DFT results

We ran rev-vdW-DF2 on Mo$_{3}$VS$_{3}$Se$_{5}$ (P3m1) and found that its lattice parameter a is 3.255 angstrom, its unit-cell parameter c is 25.15 angstrom, its volumetric mass density is 5.970 g cm⁻³ and its mean nearest-neighbour (NN) spacing is 2.474 angstrom.